crystal	symmetry	case	theory	remark	result	lab value
B2 VRu	No. 221	-	MS2	-	average DOS within approximately ±0.4 eV of the Fermi level 1.479 states/eV per atom	-
rhombohedral Y8Sb3Te4S	No. 166	Ge_Sb, 1 out of 6	r2SCAN+rVV10	-	average DOS within approximately ±0.4 eV of the Fermi level 0.395 states/eV per atom	-
tetragonal BaCuSeF	No. 129	(100)-oriented surface, thickness t = 8.3 Å	SevenNet-l3i5+D3(BJ) (machine-learned potential)	-	E_surf 0.55 J/m^2	-
chalcopyrite CdSiP2	-	Mo_Cd, 1 out of 10	HSE	-	calculated largest energy gap near the Fermi level 1.338 eV; calculated gap between the highest occupied and lowest unoccupied levels 1.338 eV	undoped CdSiP2 (chalcopyrite, I-42d): band gap = 2.2 eV (0 K)
trigonal CsFeGaF6	No. 149	Ga_i^{×}, periodic cell with 27 atoms	GGA-PBEsol	-	total spin magnetic moment of the cell 11 μB; largest local spin magnetic moment μ_spin 3.429 μB	-
tetragonal YHfSb	No. 129	V_Hf^{×}, relative to the pure elements, supercell of 24 atoms	revTPSS	doubtful: it includes the strain energy of another functional's geometry	E_f 1.78 eV	-
orthorhombic SrLaCo	No. 63	-	GGA-PBEsol	-	frequency of the lowest Γ-point optical mode (negative values denote imaginary frequencies) 43.22 cm⁻¹	-
orthorhombic Rh2CoCu2Al5	No. 38	-	GGA-PBEsol	-	average DOS within approximately ±0.2 eV of the Fermi level 0.418 states/eV per atom; DOS spin polarization near E_F 1.57 %; Voigt–Reuss–Hill shear modulus 61.51 GPa; isotropic Young's modulus in the Voigt–Reuss–Hill (VRH) scheme 164.9 GPa; largest local spin magnetic moment μ_spin 0.262 μB; polycrystalline Poisson's ratio ν (Hill average) 0.340	-
rhombohedral Ba2Pt6GaGe	No. 166	V_Pt^{×}, periodic cell with 30 atoms	r²SCAN	-	average outward breathing displacement of the defect's nearest neighbours 0.067 Å; maximum atomic displacement in the host lattice 0.300 Å	-
Hf2Au3	-	film with its surfaces parallel to the (110) planes, t ≈ 7 Å, outermost Au atoms replaced with Cu	HSE	-	magnetization M 0.17 μ_B/atom	-
rhombohedral Mo3PtSe4Te4	No. 160	-	GGA-PBEsol	-	average DOS within approximately ±0.4 eV of the Fermi level 0.374 states/eV per atom	-
monoclinic PdSiS3	No. 12	Fe_Pd, 1 out of 6	PBEsol+SOC	-	total spin magnetic moment of the cell 3.986 μB; largest local spin magnetic moment μ_spin 3.278 μB; largest magnitude of the atomic orbital moment μ_L 0.057 μB	-